First-principles data

[HSE06 ΔSCF on r2SCAN geometries] amorphous In-Ga-Zn-O (In:Ga:Zn = 2:3:1), metal atom (of those within 4 Å) whose 1s level changes most at an O vacancy (charge +2) (remark: not checked against measurements; a learned potential made the glass; some sites include a lasting rearrangement of the glass): 1σ spread of the Ga 2p core-level binding-energy shift over 18 sites where that atom is Ga = 0.41 eV, 1σ spread of the In 3d core-level binding-energy shift over 14 sites where that atom is In = 0.38 eV, 1σ spread of the Zn 2p core-level binding-energy shift over 4 sites where that atom is Zn = 0.44 eV
[LAK ΔSCF on r2SCAN geometries] amorphous In-Ga-Zn-O (In:Ga:Zn = 3:1:2), nearest metal to an H on metal at interstitial H (charge -1) (remark: not checked against measurements; a learned potential made the glass; some sites aren't minima in HSE06; some sites include a lasting rearrangement of the glass; most sites probably have a lower form): 1σ spread of the Ga 2p core-level binding-energy shift over 5 sites where that atom is Ga = 0.21 eV, 1σ spread of the Zn 2p core-level binding-energy shift over 13 sites where that atom is Zn = 0.23 eV